DFT results

Si(100)-(2×1), with one Cl on each dimer atom, then modified (Cl replaced by F: 3.4 per nm²), recoil ejection of SiF from the surface, kick along the outward normal to the group SiF as a whole, which has 3 Si-Si bonds to the surface and whose Si lies 1.93 Å below the highest atom, 1.18 nm² cell at 0 K
functional: HSE06 on r2SCAN geometries
remark: the same calculation in r2SCAN missed its lab check on differences between elements' cohesive energies
frozen-geometry removal energy E_rem of neutral SiF: 6.44 eV